First-principles data

Formula & Space group & System & Method & Result \\
\hline
α-Sn & Fd-3m & +2.4% biaxial strain in the (111) plane & r2SCAN+rVV10 & electronic DOS in a window of about ±0.2 eV centered on the Fermi energy 0.052 states/eV per atom; strain energy 11.03 meV/atom; ⟨σ∥⟩ (tension positive) 2.004 GPa \\
palladium silicide & Fm-3m & - & DFT (LDA) & electronic DOS in a window of about ±0.2 eV centered on the Fermi energy 0.568 states/eV per atom; average Fermi velocity 5.644 10⁵ m/s \\